Calculations on Hf2ZrTiO8 (I-4, no. 82) with LDA yield an E_mix (ref. Hf3TiO8 and Zr3TiO8, both I-42m) of 0.161 meV/atom.